DFT results

free pair of neutral magnesium and strontium atoms, spin treatment: unrestricted, state: lowest found / scalar-relativistic r2SCAN / ⟨S²⟩ value at R = 0.2 Å: 0.00 / ⟨S²⟩ value at R = 0.25 Å: 0.00 / ⟨S²⟩ value at R = 0.3 Å: 0.00 / ⟨S²⟩ value at R = 0.35 Å: 0.00 / ⟨S²⟩ value at R = 0.4 Å: 0.00 / ⟨S²⟩ value at R = 0.45 Å: 0.00